Simulation summary

[r2SCAN meta-GGA] Li6Mg5Ni14Cu4Bi16 in R-3m, (0001) surface (remark: on (0001), next to Ni): dissociation barrier of adsorbed H2 (r2SCAN) = 0.36 eV, final-state energy for H2 dissociation onto adjacent sites (r2SCAN) = -0.10 eV